otherwise hydrogen-terminated Si(001) 2x1 surface with rebonded SB-type steps, reaction SiH2Cl2(g) → SiHCl2* + H* (dissociative adsorption) at two neighbouring rebonded atoms at a step's foot (bare Si and bare Si), surface supercell of 4.73 nm² by r2SCAN+rVV10 => Si-Si internuclear distance across the new bond in the optimized product structure 2.33 Å, bond distance of the new H-Si bond in the product state 1.49 Å